Simulation summary

trigonal VW2 [P-3m1, no. 164] by GGA-PBEsol → calculated E_gap 0.00 eV
BaSb [P-6m2] by HSE06 hybrid DFT → calculated E_gap 0.57 eV
orthorhombic W2Co3Al [Cmmm, no. 65], (001) plane strained biaxially by -3.6% by HSE06 hybrid DFT → calculated E_gap 0.00 eV
orthorhombic Hf2Mo [Cmcm, no. 63], uniaxial strain ∥ [010]: +2% by optB86b-vdW → calculated E_gap 0.00 eV